[DFT (r2SCAN)] YFe2Co2 intermetallic in I4/mmm, tetragonal: bulk resistivity times mean free path along the axis where the product is largest = 14.3 ×10⁻¹⁶ Ω m², transport spin polarisation = 42 %
[DFT (r2SCAN)] Ba2PtIn intermetallic in Amm2, orthorhombic: hyperbolic spectral bandwidth Δ(ħω) = 0.00 eV, ⟨ε_2^inter⟩ (800–2500 nm) = 23
[DFT (r2SCAN)] strontium yttrium aluminum sulfide (Sr2YAlS5) in Cmc21, orthorhombic: Y 4d electron count per atom (filled states) = 1.8, Al 3p electron count per atom (filled states) = 1.7, S 3p electron count per atom (filled states) = 5.0, VBM-referenced center of mass of the occupied S 3p partial DOS = -1.62 eV
[hybrid DFT (HSE06)] manganese vanadium oxide (Mn3VO8) in Cmc21, orthorhombic: computed band gap E_g = 2.25 eV
[DFT (r2SCAN)] sodium palladium hydride (NaPdH3) in Pm-3m, cubic: N_4d(E_F) of Pd in states/(eV·Pd atom) = 0.22, N_1s(E_F) of H in states/(eV·H atom) = 0.087
[DFT (r2SCAN)] LaCo3Si7 in R-3c: volume = 13.9 Å³/atom
[DFT (r2SCAN)] V3WMo intermetallic in C2/m, monoclinic: intraband plasma frequency = 5.35 eV, v_F,rms = 3.86 ×10⁵ m/s, ρ_0λ product = 7.42 ×10⁻¹⁶ Ω m², smallest principal plasma frequency = 5.03 eV, maximum plasma frequency = 5.72 eV, resistivity–mean free path product along the best axis = 6.71 ×10⁻¹⁶ Ω m²
[DFT (r2SCAN)] Sr2Cr3As2O2 in I4/mmm, tetragonal: Cr 3d electron count per atom (filled states) = 4.8, normalized first moment of the occupied Cr 3d projected density of states about E_F = -2.01 eV, As 4s electron count per atom (filled states) = 1.7, normalized first moment of the occupied As 4s projected density of states about E_F = -11.13 eV, As 4p electron count per atom (filled states) = 4.2, normalized first moment of the occupied As 4p projected density of states about E_F = -3.11 eV
[DFT (r2SCAN)] Sc4Mg in I4/mmm: ε_2^inter(0.5 eV) = 66, ε_2^inter(0.75 eV) = 47, ε_2^inter(1 eV) = 27, ε_2^inter(1.25 eV) = 21, ε_2^inter(1.5 eV) = 18, ε_2^inter(2 eV) = 14
[r2SCAN+rVV10] (NH4)2Mg3(SO4)3(OH)2·2H2O in Cmc21: O 2p electron count per atom (filled states) = 5.0, VBM-referenced center of mass of the occupied O 2p partial DOS = -2.87 eV
[DFT (r2SCAN)] TiAu6In2 in C2/m: ε_2^inter(3 eV) = 15, ε_2^inter(5 eV) = 5.5
[hybrid DFT (HSE06)] Ge3AsP2 in C2/m: computed smallest direct gap = 1.28 eV, computed band-gap energy (incl. SOC) = 1.12 eV